DFT results

[r²SCAN+rVV10] an SnS-type monolayer of PbSnSeTe (Sn and Se above, Pb and Te below), uniform polarization reversal at fixed lattice, at the transition state (remark: not checked against measurements): Pb–Se distance at Pb with 5 neighbours = 2.77 angstrom, shortest Pb–Te interatomic distance for Pb with 5 neighbours = 3.18 angstrom, max d(Pb-Te) for CN(Pb) = 5 = 3.25 angstrom, shortest Sn–Se interatomic distance for Sn with 5 neighbours = 2.91 angstrom, max d(Sn-Se) for CN(Sn) = 5 = 3.54 angstrom, Sn–Te distance at Sn with 5 neighbours = 2.92 angstrom